Computed values

the PtPd<sub>4</sub>Ni<sub>4</sub> (110) surface (I4/mmm) (11.3 Å film) was studied in EAM (force field), where its surface energy equals 1.56 J/m^2.